Within r2SCAN, monoclinic Nb2Ti2Zr [P2/c, no. 13] is found to have a zirconium 4d occupation number per atom of 3.2, a normalized first moment of the occupied Zr 4d projected density of states about EF of -1.57 eV, a titanium 3d occupation number per atom of 2.8, a normalized first moment of the occupied Ti 3d projected density of states about EF of -1.22 eV, a niobium 4d occupation number per atom of 4.4 and a normalized first moment of the occupied Nb 4d projected density of states about EF of -1.61 eV.
Within r2SCAN+rVV10, monoclinic InSi2Te3Y6 [C2/m, no. 12] is found to have a silicon 3p occupation number per atom of 3.3, a normalized first moment of the occupied Si 3p projected density of states about EF of -1.45 eV, a tellurium 5s occupation number per atom of 1.6, a normalized first moment of the occupied Te 5s projected density of states about EF of -11.89 eV, a tellurium 5p occupation number per atom of 4.5 and a normalized first moment of the occupied Te 5p projected density of states about EF of -3.54 eV.